Relaxed structures from a DFT study of these cases:
- MoO2Cl2 adsorbed on a full inhibitor layer of octylphosphonic acid (bound by OctPO3H2 + OH* → PC8H18O3* + H2O; 4.1 per nm²) on amorphous SiO2 with 4.1 OH per nm²
- the reaction [C8H17O3P]H* + MoO2Cl2 → [C8H17O3P]MoO2Cl* + HCl at a full inhibitor layer of octylphosphonic acid (bound by OctPO3H2 + OH* → PC8H18O3* + H2O; 4.1 per nm²) on amorphous SiO2 with 4.1 OH per nm²
- MoO2Cl2 adsorbed on a full inhibitor layer of octylphosphonic acid (bound by OctPO3H2 + OH* → PC8H18O3* + H2O; 4.1 per nm²), less one molecule per cell, on amorphous SiO2 with 4.1 OH per nm²
- the reaction O-H* + MoO2Cl2 → O-MoO2Cl* + HCl at a full inhibitor layer of octylphosphonic acid (bound by OctPO3H2 + OH* → PC8H18O3* + H2O; 4.1 per nm²), less one molecule per cell, on amorphous SiO2 with 4.1 OH per nm²

They can include metastable forms and reference structures, such as a clean host or a free molecule. Learned potentials proposed many of the starting structures, and made any amorphous part.

A slab (C48H114O72P6Si29), relaxed in r2SCAN+rVV10 with the first 34 atoms held:
269
Lattice="12.0481 0 0 -0.1842 12.0409 0 0 0 35" pbc="T T F"
H 6.495 8.504 6
H 1.397 2.37 6.221
H 5.891 4.253 6.189
H 11.44 11.547 6.236
O 0.269 11.591 6.618
O 0.771 2.226 6.933
O 8.161 3.645 7.092
H 10.633 4.226 7.212
Si 6.606 3.958 7.436
Si 6.571 8.685 7.449
Si 0.771 0.764 7.654
O 7.192 10.182 7.743
H 2.94 4.14 7.884
Si 9.444 3.98 8.027
O 5.941 2.668 8.147
O 7.549 7.546 8.092
O 5.076 8.57 8.086
O 2.237 0.405 8.21
O 6.488 5.182 8.481
O 9.145 0.083 8.704
O 11.695 0.874 8.784
O 9.067 5.368 8.81
O 3.884 10.753 8.875
O 9.703 2.679 8.951
Si 7.654 6.183 8.968
Si 7.948 10.878 9.001
Si 3.326 0.06 9.346
Si 10.2 1.178 9.301
Si 4.285 9.267 9.312
O 8.806 9.659 9.647
O 2.968 8.441 9.835
O 6.863 11.426 10.101
O 5.329 9.28 10.562
O 2.308 11.819 10.685
Si 2.988 4.294 9.331
O 2.928 5.885 9.492
O 4.47 1.172 9.667
Si 5.359 2.531 9.686
O 4.372 3.765 9.976
O 1.787 3.553 10.132
O 7.347 6.427 10.547
Si 2.823 7.031 10.596
O 10.284 1.07 10.905
O 6.472 2.652 10.901
Si 9.218 9.471 11.204
O 1.39 6.862 11.338
O 10.722 9.975 11.425
O 11.703 3.234 11.525
O 4.136 7.016 11.562
O 9.005 3.168 11.743
Si 1.272 3.313 11.652
O 8.997 7.977 11.741
Si 7.113 11.461 11.69
Si 10.412 2.353 11.896
Si 4.95 8.393 11.904
Si 7.663 7.079 11.996
Si 1.993 0.309 12.123
Si 7.579 2.462 12.088
O 8.259 10.42 12.081
O 7.823 0.864 12.153
O 1.958 1.938 12.221
O 0.293 11.859 12.296
O 6.393 7.994 12.505
O 1.621 4.601 12.59
O 5.826 11.074 12.591
Si 11.454 10.592 12.719
Si 1.109 6.138 12.774
O 3.894 9.206 12.838
O 7.947 6.064 13.208
O 0.333 9.379 13.234
O 11.617 6.177 13.322
O 2.699 11.603 13.262
O 10.638 1.829 13.397
O 7.337 2.822 13.686
O 1.868 7.16 13.804
O 10.393 11.194 13.809
Si 3.288 10.242 13.927
Si 5.879 11.172 14.213
Si 10.366 0.641 14.438
Si 1.093 8.496 14.358
O 6.261 0.669 14.512
O 4.065 4.832 14.506
O 7.137 10.241 14.711
H 3.136 4.657 14.823
Si 7.939 6.361 14.845
Si 11.064 6.663 14.793
O 9.528 7.041 14.802
Si 7.448 1.687 14.86
O 6.306 5.711 14.926
O 2.238 9.49 14.915
O 4.526 10.648 14.877
O 8.857 0.883 14.986
O -0.072 7.925 15.327
O 7.296 7.833 15.442
O 1.651 4.511 15.486
O 11.481 0.836 15.611
P 4.99 5.396 15.63
H 4.445 7.718 15.63
H 9.786 9.469 15.672
O 11.354 5.475 15.892
P 7.458 9.281 15.896
O 8.434 5.28 16.028
H 3.15 6.713 16.245
C 4.231 6.882 16.304
O 7.039 2.149 16.382
P 0.557 4.691 16.464
C 9.07 9.67 16.467
H 9.073 10.751 16.636
H 4.675 2.893 16.844
O 5.152 4.393 16.762
P 11.835 0.158 17.008
O 4.625 1.898 17.017
H 10.926 3.39 16.974
O 11.953 3.37 16.96
O 6.416 9.499 17.005
O 11.624 10.73 16.997
H 2.125 0.119 17.052
O 9.459 3.29 17.122
O 5.941 11.907 17.136
H 6.181 10.497 17.153
P 6.044 1.336 17.338
H 1.567 1.783 17.254
P 8.677 4.552 17.371
H 6.446 4.379 17.485
H 3.784 9.174 17.532
C 1.387 0.753 17.554
H 10.287 1.583 17.682
H 1.499 6.517 17.692
C 4.655 7.209 17.738
H 10.493 8.733 17.731
H 5.729 7.406 17.762
H 8.912 7.957 17.789
C 9.421 8.925 17.764
O 10.716 0.757 17.973
C 1.106 5.529 17.95
O 7.297 4.381 18.065
H 3.074 4.638 18.119
H 10.357 6.098 18.156
C 3.895 8.41 18.309
H 4.494 6.33 18.367
C 9.53 5.547 18.604
H 0.237 5.691 18.593
H 2.875 8.095 18.566
C 2.147 4.685 18.697
H 1.783 3.655 18.783
H 8.165 0.377 18.901
H 9.505 10.733 18.877
C 6.46 1.692 19.032
H 8.566 2.077 18.964
H 8.813 6.277 18.985
C 9.071 9.738 19.007
C 1.477 0.571 19.078
H 7.984 9.868 19.067
H 3.33 11.931 19.135
H 5.396 9.67 19.2
H 6.227 2.724 19.292
C 7.899 1.323 19.382
H 3.341 1.617 19.357
H 10.771 3.951 19.368
H 0.873 11.637 19.352
C 4.557 9.05 19.533
C 2.896 0.653 19.626
H 5.762 1.046 19.573
H 0.844 1.321 19.567
C 10 4.634 19.744
H 11.452 8.237 19.71
H 11.546 9.962 19.943
H 2.667 6.292 20.031
H 3.843 9.735 20.006
H 9.167 4 20.067
C 2.414 5.228 20.095
H 5.775 7.367 20.114
C 9.591 9.158 20.32
H 4.491 4.732 20.404
C 11.113 9.047 20.367
H 9.137 8.178 20.519
H 9.969 0.093 20.636
H 11.341 6.066 20.648
C 5.083 8.079 20.582
H 3.383 3.406 20.709
H 1.485 5.172 20.676
C 3.515 4.487 20.843
C 8.135 1.194 20.88
H 10.196 1.805 20.864
C 10.534 5.387 20.954
H 4.261 7.479 20.992
C 2.94 0.457 21.139
H 9.26 9.81 21.139
C 9.602 0.951 21.21
H 1.355 7.684 21.195
H 1.611 9.412 21.177
H 4.747 11.683 21.212
H 7.525 0.373 21.277
H 6.574 9.454 21.298
H 7.788 2.103 21.392
H 9.745 6.025 21.37
H 2.242 11.563 21.399
H 4.857 1.373 21.475
H 2.364 1.255 21.629
H 11.806 3.775 21.592
C 4.351 0.429 21.712
C 1.138 8.604 21.749
C 5.811 8.784 21.719
C 11.678 8.826 21.765
C 11.045 4.437 22.029
H 7.171 7.178 22.137
H 11.186 7.969 22.24
H 10.226 3.781 22.348
C 3.519 4.795 22.336
H 5.109 9.429 22.264
H 11.441 9.695 22.393
H 11.633 11.914 22.367
H 3.574 5.88 22.487
C 9.863 0.716 22.69
H 4.682 3.05 22.75
C 6.474 7.819 22.692
H 11.828 1.577 22.763
H 2.553 4.482 22.757
H 5.604 4.54 22.833
H 0.435 5.759 22.924
C 11.346 0.624 23.016
H 9.171 11.836 23.009
C 4.638 4.089 23.094
H 5.711 7.15 23.106
H 2.844 8.376 23.082
C 1.762 8.527 23.136
C 4.401 0.208 23.217
C 11.632 5.143 23.242
H 9.412 1.525 23.281
H 6.239 11.519 23.29
H 7.994 9.177 23.427
H 6.277 1.204 23.547
H 3.747 11.287 23.461
H 3.793 0.973 23.718
H 10.892 5.84 23.654
H 1.338 7.704 23.717
H 1.582 9.448 23.697
C 5.812 0.24 23.789
C 7.21 8.525 23.822
H 0.767 3.48 23.925
H 1.426 11.641 24.151
C 0.031 4.183 24.335
H 6.527 9.148 24.405
C 11.631 0.288 24.473
H 7.681 7.817 24.506
H 1.496 1.291 24.615
C 4.456 4.09 24.609
H 11.223 3.572 24.652
H 11.023 11.345 24.705
C 1.07 0.3 24.792
H 3.487 3.631 24.841
H 3.795 6.157 24.812
H 11.108 1.004 25.118
H 5.214 3.444 25.064
H 5.517 5.916 25.101
H 1.518 5.443 25.235
C 4.529 5.473 25.245
C 5.84 0.018 25.294
C 0.63 4.882 25.548
H 5.214 11.094 25.555
H 6.858 0.037 25.687
H 1.273 0.032 25.83
H 5.266 0.791 25.813
H -0.083 5.626 25.922
H 1.732 3.181 26.323
H 4.339 5.426 26.319
C 0.999 3.916 26.665
H 0.121 3.364 27.01
H 1.426 4.436 27.524

A slab (C48H114O72P6Si29), relaxed in r2SCAN+rVV10 with the first 34 atoms held:
269
Lattice="12.0481 0 0 -0.1842 12.0409 0 0 0 35" pbc="T T F"
H 6.495 8.504 6
H 1.397 2.37 6.221
H 5.891 4.253 6.189
H 11.44 11.547 6.236
O 0.269 11.591 6.618
O 0.771 2.226 6.933
O 8.161 3.645 7.092
H 10.633 4.226 7.212
Si 6.606 3.958 7.436
Si 6.571 8.685 7.449
Si 0.771 0.764 7.654
O 7.192 10.182 7.743
H 2.94 4.14 7.884
Si 9.444 3.98 8.027
O 5.941 2.668 8.148
O 7.549 7.546 8.092
O 5.076 8.57 8.086
O 2.237 0.405 8.21
O 6.488 5.182 8.481
O 9.145 0.083 8.704
O 11.695 0.874 8.784
O 9.067 5.368 8.81
O 3.884 10.753 8.875
O 9.703 2.679 8.951
Si 7.654 6.183 8.968
Si 7.948 10.878 9.001
Si 3.326 0.06 9.346
Si 10.2 1.178 9.301
Si 4.285 9.267 9.312
O 8.806 9.659 9.647
O 2.968 8.441 9.835
O 6.863 11.426 10.101
O 5.329 9.28 10.562
O 2.308 11.819 10.685
Si 2.997 4.302 9.326
O 2.977 5.896 9.454
O 4.471 1.17 9.666
Si 5.359 2.529 9.682
O 4.371 3.76 9.978
O 1.789 3.595 10.145
O 7.346 6.426 10.547
Si 2.838 7.021 10.574
O 10.269 1.067 10.905
O 6.472 2.658 10.889
Si 9.201 9.477 11.212
O 1.393 6.81 11.281
O 10.694 10.005 11.449
O 11.705 3.214 11.502
O 4.137 7.011 11.558
O 9 3.176 11.737
Si 1.27 3.309 11.655
O 8.988 7.979 11.747
Si 7.099 11.47 11.695
Si 10.404 2.354 11.891
Si 4.948 8.39 11.9
Si 7.653 7.078 11.999
Si 1.998 0.317 12.12
O 7.811 0.874 12.15
Si 7.572 2.472 12.079
O 8.238 10.421 12.092
O 1.986 1.947 12.212
O 0.282 11.911 12.259
O 6.391 8.007 12.502
O 1.584 4.58 12.63
O 5.815 11.108 12.614
Si 1.076 6.122 12.723
Si 11.462 10.644 12.71
O 3.894 9.212 12.821
O 7.889 6.061 13.22
O 11.573 6.206 13.227
O 0.391 9.444 13.174
O 2.674 11.589 13.272
O 10.627 1.853 13.395
O 7.299 2.839 13.667
O 1.836 7.14 13.749
Si 3.29 10.228 13.923
O 10.463 11.244 13.861
Si 5.861 11.215 14.239
Si 1.091 8.489 14.276
Si 10.341 0.695 14.467
O 6.178 0.718 14.56
Si 11.024 6.672 14.708
O 9.495 7.069 14.72
O 7.148 10.331 14.743
Si 7.406 1.709 14.846
O 3.875 5.224 14.758
O 8.794 0.87 14.911
Si 7.902 6.432 14.851
O 2.255 9.429 14.891
O 4.517 10.641 14.886
O 6.269 5.784 14.961
H 2.99 4.98 15.19
O 11.921 7.971 15.212
O 7.303 7.926 15.41
H 9.815 9.544 15.418
O 11.356 0.99 15.691
P 4.999 5.528 15.777
O 11.314 5.48 15.78
O 1.666 4.614 15.944
P 7.541 9.355 15.892
O 8.393 5.493 16.165
H 4.691 7.877 16.179
H 0.123 10.481 16.186
H 1.506 11.572 16.214
C 9.212 9.726 16.308
O 7.118 2.223 16.371
H 9.22 10.803 16.519
O 5.176 4.35 16.735
P 0.474 5.028 16.732
C 4.566 6.965 16.769
C 0.684 11.178 16.816
H 3.496 6.862 16.98
H 1.364 7.171 17.059
O 6.606 9.575 17.084
P 11.78 0.479 17.152
O 6.199 11.958 17.221
O 9.435 3.546 17.33
H 6.427 10.598 17.268
H 10.461 3.731 17.43
H 6.233 4.393 17.394
H 9.741 7.915 17.357
H 4.973 2.823 17.46
P 8.526 4.776 17.524
C 9.776 8.995 17.527
P 6.564 1.348 17.591
O 11.871 3.973 17.626
H 10.835 9.257 17.575
O 0.64 1.597 17.725
H 0.32 2.563 17.69
C 0.838 6.485 17.728
H 1.532 9.458 17.792
O 10.593 0.086 17.939
H 6.416 7.156 17.876
O 5.191 2 17.959
H -0.089 6.999 17.997
O 7.158 4.396 18.062
C 5.351 7.006 18.082
C 1.204 10.467 18.069
H 3.273 11.059 18.205
H 8.694 1.268 18.537
H 10.207 6.169 18.545
H 5.265 6.027 18.556
H 4.98 9.058 18.644
H 2.341 0.217 18.819
H 2.492 5.524 18.758
C 9.231 5.779 18.83
H 0.372 10.337 18.768
H 8.83 10.425 18.812
C 2.348 11.182 18.782
C 7.706 1.516 18.939
C 9.117 9.371 18.853
C 1.682 6.231 18.976
H 8.557 6.626 18.993
H 8.193 8.803 18.995
C 4.877 8.059 19.07
H 7.715 2.565 19.227
H 2.164 7.18 19.222
H 3.811 7.909 19.25
H 7.324 11.624 19.88
H 10.225 4.278 20.016
H 10.505 8.178 20.006
C 10.044 9.174 20.045
H 10.867 9.893 19.966
C 7.369 0.636 20.146
H 0.52 4.785 20.106
C 9.341 4.917 20.102
H 8.478 4.248 20.17
C 0.925 5.795 20.224
H 2.539 9.555 20.192
C 2.536 10.654 20.199
H 6.644 8.293 20.295
H 4.675 10.771 20.295
H 10.038 0.208 20.411
H 6.318 0.751 20.42
H 9.934 1.94 20.392
H 0.07 6.468 20.365
C 5.603 7.969 20.409
H 6.328 5.929 20.598
H 4.05 0.199 20.78
H 4.603 6.101 20.803
H 1.669 10.946 20.808
C 3.814 11.147 20.859
C 9.738 1.066 21.024
C 5.561 6.577 21.04
H 0.375 0.884 21.104
H 5.147 8.681 21.102
C 8.249 0.991 21.346
H 2.633 5.138 21.354
C 9.396 5.719 21.395
C 1.831 5.881 21.445
H 10.227 6.431 21.372
H 2.329 6.861 21.439
C 9.354 9.362 21.388
H 8.849 10.335 21.399
H 0.034 2.543 21.534
H 8.481 6.316 21.485
H 8.563 8.612 21.509
H 7.923 1.955 21.758
C 0.013 1.516 21.926
H 2.777 1.498 21.935
H 8.079 0.254 22.14
C 10.622 1.144 22.261
H 6.079 10.606 22.316
C 3.936 10.73 22.319
H 3.756 9.649 22.405
H 10.472 4.248 22.537
H 11.099 10.032 22.453
H 2.295 3.042 22.629
H 8.734 4.064 22.596
C 9.535 4.814 22.612
C 5.72 6.603 22.553
H 10.819 8.306 22.563
C 10.309 9.279 22.57
H 10.602 0.181 22.787
C 2.345 1.967 22.821
H 4.892 4.639 22.813
H 6.639 4.68 22.822
C 1.143 5.71 22.791
H 6.632 7.153 22.828
H 5.64 0.104 22.873
H 0.706 4.708 22.862
H 0.309 6.419 22.868
C 5.291 11.062 22.929
H 3.142 11.209 22.904
H 10.213 1.878 22.968
H 4.888 7.175 22.985
C 0.96 1.404 23.113
C 5.752 5.215 23.177
H 1.04 0.349 23.404
H 3.034 1.81 23.655
H 2.966 5.263 23.827
H 2.536 6.962 23.824
C 9.5 5.562 23.938
C 2.121 5.952 23.936
C 9.617 9.471 23.914
H 9.12 10.448 23.924
H 0.525 1.922 23.975
H 8.622 6.217 23.956
H 10.373 6.223 24.004
H 8.819 8.726 24.015
H 5.303 9.506 24.437
C 5.427 10.591 24.37
C 5.744 5.256 24.698
H 6.405 10.84 24.786
H 10.22 3.831 24.981
H 0.392 3.987 25.007
H 11.374 10.11 25.01
H 4.666 11.051 25.005
H 5.789 4.255 25.134
C 9.483 4.626 25.144
H 4.839 5.743 25.071
H 6.597 5.823 25.074
H 11.05 8.38 25.12
C 10.577 9.366 25.09
H 8.508 4.126 25.199
C 1.538 5.802 25.337
H 0.662 6.453 25.434
H 2.031 3.709 25.589
C 1.162 4.367 25.679
H 10.07 9.519 26.044
H 2.269 6.166 26.067
H 8.656 7.144 26.131
H 10.774 5.787 26.401
C 9.788 5.316 26.471
H 0.779 4.281 26.697
C 8.761 6.362 26.886
H 7.779 5.91 27.039
H 9.87 4.559 27.258
H 9.051 6.848 27.819

A slab (C48Cl2H114MoO74P6Si29), relaxed in r2SCAN+rVV10 with the first 34 atoms held:
274
Lattice="12.0481 0 0 -0.1842 12.0409 0 0 0 35" pbc="T T F"
H 6.495 8.504 6
H 1.397 2.37 6.221
H 5.891 4.253 6.189
H 11.44 11.547 6.236
O 0.269 11.591 6.618
O 0.771 2.226 6.933
O 8.161 3.645 7.092
H 10.633 4.226 7.212
Si 6.606 3.958 7.436
Si 6.571 8.685 7.449
Si 0.771 0.764 7.654
O 7.192 10.182 7.743
H 2.94 4.14 7.884
Si 9.444 3.98 8.027
O 5.941 2.668 8.148
O 7.549 7.546 8.092
O 5.076 8.57 8.086
O 2.237 0.405 8.21
O 6.488 5.182 8.481
O 9.145 0.083 8.704
O 11.695 0.874 8.784
O 9.067 5.368 8.81
O 3.884 10.753 8.875
O 9.703 2.679 8.951
Si 7.654 6.183 8.968
Si 7.948 10.878 9.001
Si 3.326 0.06 9.346
Si 10.2 1.178 9.301
Si 4.285 9.267 9.312
O 8.806 9.659 9.647
O 2.968 8.441 9.835
O 6.863 11.426 10.101
O 5.329 9.28 10.562
O 2.308 11.819 10.685
Si 3.011 4.306 9.326
O 2.999 5.899 9.466
O 4.472 1.169 9.668
Si 5.365 2.525 9.685
O 4.381 3.758 9.982
O 1.799 3.602 10.142
O 7.341 6.413 10.558
Si 2.835 7.025 10.582
O 10.277 1.068 10.9
O 6.481 2.65 10.893
Si 9.188 9.446 11.21
O 1.391 6.806 11.284
O 10.7 9.939 11.405
O 11.705 3.238 11.477
Si 1.268 3.324 11.647
O 4.117 7.034 11.588
O 9.017 3.185 11.739
Si 7.115 11.477 11.693
O 8.964 7.956 11.765
Si 10.421 2.36 11.876
Si 4.939 8.409 11.909
Si 7.622 7.061 12.026
Si 1.982 0.328 12.107
O 7.857 0.874 12.129
Si 7.595 2.466 12.072
O 8.233 10.406 12.086
O 1.967 1.954 12.209
O 0.269 11.901 12.199
O 6.378 8.024 12.507
O 1.587 4.582 12.633
Si 11.495 10.597 12.633
O 5.822 11.199 12.632
Si 1.08 6.125 12.733
O 3.914 9.262 12.836
O 0.483 9.437 13.065
O 11.573 6.219 13.218
O 7.778 6.056 13.279
O 2.657 11.627 13.276
O 10.682 1.827 13.362
O 7.334 2.805 13.668
O 1.85 7.145 13.754
O 10.483 11.163 13.782
Si 3.285 10.274 13.929
Si 1.108 8.511 14.235
Si 5.878 11.245 14.257
Si 10.408 0.62 14.384
O 6.221 0.733 14.702
Si 10.994 6.731 14.673
O 9.457 7.106 14.652
O 7.128 10.293 14.701
O 8.865 0.793 14.822
Si 7.523 1.695 14.856
O 3.957 5.12 14.897
Si 7.888 6.434 14.916
O 2.246 9.465 14.886
O 4.502 10.728 14.892
O 11.887 8.049 15.131
O 6.345 5.632 15.199
H 3.012 4.992 15.266
O 7.234 7.915 15.432
H 9.768 9.549 15.402
O 11.497 0.851 15.556
H 4.443 1.513 15.589
O 1.631 4.814 15.82
O 11.277 5.585 15.793
P 7.505 9.351 15.892
Cl 3.253 1.851 15.984
P 5.037 5.391 15.969
H 4.594 7.687 16.205
O 8.509 5.662 16.294
C 9.182 9.701 16.308
O 7.409 2.284 16.372
H 1.568 11.468 16.5
H 0.224 10.334 16.557
H 9.195 10.77 16.556
P 0.486 5.167 16.698
O 5.185 4.19 16.92
C 4.58 6.849 16.91
P 11.801 0.523 17.09
H 1.285 7.35 17.075
O 6.564 9.645 17.063
C 0.692 11.171 17.081
H 3.534 6.7 17.194
O 7.082 11.957 17.193
O 9.572 3.659 17.345
H 6.676 10.693 17.29
H 10.622 3.853 17.438
H 9.49 7.841 17.378
H 10.847 8.928 17.354
H 6.382 4.266 17.496
C 9.762 8.895 17.479
P 7.043 1.331 17.616
O 0.698 1.665 17.556
H 0.375 2.626 17.576
O 11.955 4.058 17.576
P 8.632 4.841 17.589
C 0.754 6.638 17.713
O 10.544 0.32 17.834
O 5.565 1.62 17.9
H 11.816 7.079 17.879
H 6.441 6.691 18.028
O 7.267 4.382 18.091
C 5.453 7.147 18.147
H 5.63 8.216 18.179
H 2.728 9.42 18.165
O 2.834 3.902 18.296
H 3.2 11.108 18.274
Mo 3.978 2.677 18.508
C 1.09 10.813 18.522
H 9.06 1.75 18.678
C 2.534 10.354 18.709
H 10.245 6.146 18.8
H 2.445 5.983 18.862
C 9.44 9.439 18.872
H 0.401 10.06 18.914
H 9.652 10.51 18.852
C 8.034 1.693 19.04
C 9.227 5.802 18.977
C 1.502 6.495 19.035
H 8.578 6.678 19.068
H 8.372 9.328 19.097
O 3.084 1.421 19.16
H 0.961 11.698 19.153
H 7.738 2.654 19.449
H 1.757 7.509 19.365
H 4.497 5.716 19.471
C 4.863 6.744 19.488
H 11.228 8.421 19.501
H 3.994 7.38 19.687
H 8.065 11.691 19.681
H 0.466 4.795 19.887
C 10.295 8.775 19.957
C 7.904 0.596 20.1
H 9.856 4.1 20.131
H 4.989 9.878 20.104
C 9.141 4.922 20.234
C 0.784 5.799 20.184
C 2.844 10.204 20.202
H 10.55 0.433 20.328
H 8.149 4.465 20.265
H 9.808 7.881 20.347
H 4.496 11.555 20.273
H 6.855 0.463 20.376
Cl 5.135 3.371 20.354
H 11.929 6.362 20.441
H 10.306 2.139 20.491
H 6.668 6.185 20.514
C 5.854 6.91 20.632
H 6.314 7.908 20.574
H 2.582 9.196 20.552
C 4.272 10.536 20.613
H 11.163 10.57 20.755
H 2.186 10.885 20.756
C 10.197 1.193 21.032
C 10.68 9.662 21.132
H 0.82 0.632 21.151
H 2.54 5.049 21.164
C 8.727 0.933 21.345
H 0.611 2.357 21.268
C 1.708 5.726 21.396
H 0.387 8.482 21.47
C 9.363 5.592 21.586
H 2.166 6.711 21.551
H 10.401 5.912 21.698
H 8.742 6.49 21.681
H 9.785 9.994 21.674
H 3.253 0.985 21.834
C 0.521 1.428 21.846
H 8.287 1.799 21.855
H 8.651 0.095 22.048
C 5.209 6.737 22.002
H 2.984 2.703 22.054
H 4.846 5.708 22.108
H 4.315 7.37 22.054
C 11.642 8.944 22.073
C 4.456 10.452 22.125
H 6.604 10.576 22.148
C 11.114 1.219 22.246
H 5.975 0.077 22.331
H 9.468 3.633 22.441
H 4.4 9.406 22.448
C 2.921 1.736 22.556
H 0.526 4.345 22.567
H 11.126 8.116 22.576
H 0.697 10.7 22.582
H 3.613 10.957 22.614
C 5.751 11.066 22.634
H 7.925 4.417 22.67
C 9.009 4.597 22.687
C 1.055 5.297 22.704
H 11.016 0.278 22.8
H 10.808 2.011 22.943
C 1.496 1.466 23.014
H 0.295 6.037 22.984
H 6.532 8.088 23.032
C 0.249 9.849 23.105
H 6.987 6.401 23.168
C 6.125 7.077 23.168
H 2.087 8.715 23.261
H 3.63 1.743 23.388
H 2.825 4.412 23.515
H 1.447 0.521 23.567
H 1.184 2.242 23.721
C 2.082 5.155 23.824
H 11.536 10.266 23.773
H 2.628 6.101 23.926
C 1.316 9.13 23.917
C 9.446 4.984 24.092
H 10.541 5.023 24.122
C 5.884 10.971 24.147
H 9.095 5.994 24.332
C 5.43 6.991 24.521
H 4.596 7.704 24.544
H 0.884 8.302 24.482
H 5.841 9.932 24.48
H 6.825 11.399 24.5
H 4.98 5.997 24.629
H 1.809 9.799 24.625
H 5.069 11.506 24.641
H 9.101 2.968 24.726
H 0.799 3.934 25.051
C 8.952 3.977 25.13
C 1.508 4.76 25.184
H 7.868 4.091 25.26
H -0.006 6.318 25.352
H 6.839 8.238 25.608
H 7.179 6.514 25.698
C 6.375 7.252 25.685
H 2.314 4.365 25.811
C 0.828 5.904 25.924
H 1.536 6.715 26.112
H 10.725 3.922 26.332
C 9.65 4.066 26.485
H 9.738 6.236 26.645
H 5.861 7.2 26.647
H 0.431 5.577 26.886
H 9.318 3.232 27.111
C 9.41 5.373 27.228
H 8.35 5.507 27.451
H 9.952 5.394 28.175
